Simulation summary

1. InGaZnO₄ in the amorphous phase, O atom (bonded to 1 Ga and 2 Zn; to 1 In, 1 Ga and 1 Zn without the defect; 1.90 Å from the defect) at interstitial H (charge -1; as a hydroxyl; nearest metals Ga at 2.4 Å, Zn at 2.6 Å, In at 2.8 Å, Ga at 3.1 Å and Zn at 3.3 Å): r2SCAN (remark: not checked against measurements; a learned potential made the glass; metals trap two of the electrons, and in HSE06 such forms are almost never as stable as charge +1; includes a lasting rearrangement of the glass; without the cell's charged background, about 0.2 eV higher per unit of positive charge; with the core hole its sign may differ) initial-state O 1s binding-energy shift (relative to its element's mean in the defect-free film) 0.29 eV, initial-state O 1s binding-energy shift (relative to the same atom without the defect) 0.23 eV